Hf2SiAs3 in P-4m2; r²SCAN; surface energy of the lowest termination of the easiest face: 0.76 J/m²; work function of the lowest termination of the easiest face: 4.88 eV
PbAu2F8 in I-4; HSE06; calculated least direct gap: 4.01 eV